First-principles data

compound  case  method  remark  κL at 200 K [W/m·K]  κL at 400 K [W/m·K]  κL at 600 K [W/m·K]
wurtzite BeO  N_i, charge -1, no free-carrier scattering, 1e20 defects/cm³, averaged over directions  HSE06 (partly with r2SCAN force constants) + T-matrix and Boltzmann transport  the same calculation in r2SCAN missed its lab check on dopants that give free carriers; the defect's scattering is probably a little low  227  135  98.7
B3 AlP  H_i, charge -1, no free-carrier scattering, 1e20 defects/cm³  HSE06 (partly with r2SCAN force constants) + T-matrix and Boltzmann transport  the same calculation in r2SCAN missed its lab check on dopants that give free carriers; the defect's scattering is probably a little low; rough, as an atom is too loosely held to be harmonic  61.6  36.2  25.9